First-principles data

With OFR2, we obtain for MgCd3Se3Te (P3m1) (remark: doubtful: it includes the strain energy of another functional's geometry) a formation enthalpy of -0.7 eV atom⁻¹. Calculations on Nb4Ag3 (P6/mmm) with DFT (PBEsol) yield a formation enthalpy of 0.3 eV atom⁻¹. Calculations on sodium lithium sulfide (NaLi3S4) (C222) with optB88-vdW yield a formation enthalpy of -1.1 eV atom⁻¹. Calculations on CdPbHg2Zn2S6 (P1) with r2SCAN meta-GGA yield a formation enthalpy of -0.5 eV atom⁻¹. Calculations on barium strontium aluminum oxide (BaSrAl4O8) (Imm2) with rSCAN (remark: doubtful: it includes the strain energy of another functional's geometry) yield a formation enthalpy of -3.3 eV atom⁻¹. With DFT-LDA, we obtain for InGa3AsSb3 (R3m) (remark: doubtful: it includes the strain energy of another functional's geometry) a formation enthalpy of -0.1 eV atom⁻¹. With DFT-LDA, we obtain for TaW4Mo (P21/m) (remark: doubtful: it includes the strain energy of another functional's geometry) a formation enthalpy of -0.1 eV atom⁻¹. With SOGGA, we obtain for Pd6AgZn2 intermetallic (Fmmm) a formation enthalpy of -0.3 eV atom⁻¹. With r2SCAN+SOC, we obtain for Ga3Al2P2As3 (C2) a formation enthalpy of -0.6 eV atom⁻¹. Calculations on Ca2MgPAs (Cmc21) with vdW-DF yield a formation enthalpy of -1.2 eV atom⁻¹. Calculations on zirconium selenide (Zr5Se4) (I4/m) with r2SCAN+SOC (remark: doubtful: it includes the strain energy of another functional's geometry) yield a formation enthalpy of -1.3 eV atom⁻¹. Calculations on Mg2Rh intermetallic (Cmcm) with HSE06 hybrid DFT (remark: doubtful: it includes the strain energy of another functional's geometry) yield a formation enthalpy of -0.5 eV atom⁻¹. Calculations on zirconium tantalum germanide (Zr2TaGe2) (P4/mbm) with SevenNet-0 (machine-learned potential) yield a formation enthalpy of -0.7 eV atom⁻¹. With PET-OMat-S (machine-learned potential), we obtain for MgPb5Cu4In4 intermetallic (C2/m) a formation enthalpy of 0.1 eV atom⁻¹. With r2SCAN meta-GGA, we obtain for Rb3BAs2 (C2/c) a formation enthalpy of -0.5 eV atom⁻¹. With r2SCAN meta-GGA, we obtain for calcium magnesium sulfide (Ca5MgS6) (C2/m) a formation enthalpy of -2.3 eV atom⁻¹.